Simulation summary

Formula	Case	Theory	Remark	+1/-1 trap level above the valence band edge of amorphous Al2O3 [eV]
an O vacancy with added Cl near the interface of amorphous Al2O3 on amorphous SiO2	1.2 Å into the amorphous Al2O3 from interface 1	r2SCAN	one site in one model; the glass itself may hold the carrier; includes a wider rearrangement of the stack; the same calculation in HSE06 missed its lab check	3.65